Calculated properties

Crystal; Space group; Functional; Result
Ge1 Te5 Y5; #12; r2SCAN+rVV10; "λ at the reflectance dip 610 nm; R at the reflectance dip 28 %"
LaPN2; C2/c; r2SCAN; "shear modulus G 29.8 GPa; E 79.8 GPa; Poisson's ratio 0.34; density 4.69 g/cc; bulk modulus B 78.5 GPa; AU 2.3"